Within rev-vdW-DF2, SnZrSe₂Te₂ (P3̄m1) is found to have a density of states within about 0.4 eV of the Fermi level of 0.358 states/eV per atom.
Within PBEsol, PdFeB₂ (Imma) (↑↓↑↓ spin stacking of (110) planes) is found to have a density of states within about 0.4 eV of the Fermi level of 0.549 states/eV per atom, a largest spin moment on one atom of 0.806 μB and an energy relative to the ferromagnetic start of 8.98 meV per Fe atom.
Within LDA, PbY₆Ge₃Si₄ (P1) is found to have a density of states within about 0.4 eV of the Fermi level of 0.452 states/eV per atom.
GaW₃C₂ (P6₃/mmc) was studied in r²SCAN, where its density of states within about 0.4 eV of the Fermi level equals 0.567 states/eV per atom.